With MACE-MPA-0 (machine-learned potential), we obtain for Pb2Ti2O5 (Pmmm, No. 47) a shear modulus (Hill average) of 54.82 GPa, a Young's modulus (Hill average) of 144.0 GPa, a Poisson's ratio (Hill average) of 0.313, a longitudinal speed of sound in a polycrystal of 5.085 km/s, a transverse speed of sound in a polycrystal of 2.653 km/s and an elastic Debye temperature of 366.8 K.